## orthorhombic In2Ga2PAs2Sb in Pmm2, +0.8% uniaxial strain parallel to [001]
PBEsol results
E(ε) − E(0): 0.280 meV atom⁻¹
uniaxial stress (tension positive): 0.460 GPa

## hexagonal CdS, (0001)-plane biaxial strain: -2.4%
PBE results
E(ε) − E(0): 9.421 meV atom⁻¹
average in-plane stress (σ_xx + σ_yy)/2 (tensile > 0): -2.249 GPa

## trigonal Y2LuScO6 in P3m1, (0001) plane strained biaxially by +1.5%, remaining dimensions unchanged
SevenNet-0 (machine-learned potential) results
E(ε) − E(0): 7.153 meV atom⁻¹
average in-plane stress (σ_xx + σ_yy)/2 (tensile > 0): 5.666 GPa

## tetragonal SnSiO4 in I4_1md, (001)-plane biaxial strain: -2.4%
MACE-MPA-0 (machine-learned potential) results
E(ε) − E(0): 12.32 meV atom⁻¹
average in-plane stress (σ_xx + σ_yy)/2 (tensile > 0): -8.511 GPa

## rhombohedral ScAl3O6 in R3, +3.6% [0001] uniaxial strain, lateral dimensions fixed
r²SCAN results
E(ε) − E(0): 13.83 meV atom⁻¹
uniaxial stress (tension positive): 13.10 GPa

## rhombohedral BaGeF6 in R-3m, (0001) plane strained biaxially by +2.4%, remaining dimensions unchanged
TPSS results
E(ε) − E(0): -1.509 meV atom⁻¹
average in-plane stress (σ_xx + σ_yy)/2 (tensile > 0): 2.281 GPa

## HfO2 in P42/nmc, +1.2% uniaxial strain along [001]
AM05 results
E(ε) − E(0): 1.438 meV atom⁻¹
uniaxial stress (tension positive): 3.409 GPa

## Mg5ZnO6 in C2/m, -1% biaxial strain in the (001) plane
PBE results
E(ε) − E(0): 2.366 meV atom⁻¹
average in-plane stress (σ_xx + σ_yy)/2 (tensile > 0): -3.669 GPa

## hexagonal WMoN2 in P6_3/mmc, +3% uniaxial strain parallel to [1-100]
PBEsol results
remark: doubtful
E(ε) − E(0): 13.05 meV atom⁻¹

## Zr3Te2S in R32, -0.8% biaxial strain in the (0001) plane
PET-OMat-S (machine-learned potential) results
E(ε) − E(0): 1.349 meV atom⁻¹
average in-plane stress (σ_xx + σ_yy)/2 (tensile > 0): -1.236 GPa

## orthorhombic CdHgMg2Se4 in Pmm2, applied [010]–[100] shear of +3%
PBE results
E(ε) − E(0): 0.728 meV atom⁻¹
shear stress τ: 0.273 GPa

## orthorhombic BaSrTi2O6 in Amm2, (001)-plane biaxial strain: -1.2%
rigid-ion Morse (force field) results
remark: doubtful
E(ε) − E(0): 4.025 meV atom⁻¹
average in-plane stress (σ_xx + σ_yy)/2 (tensile > 0): -4.396 GPa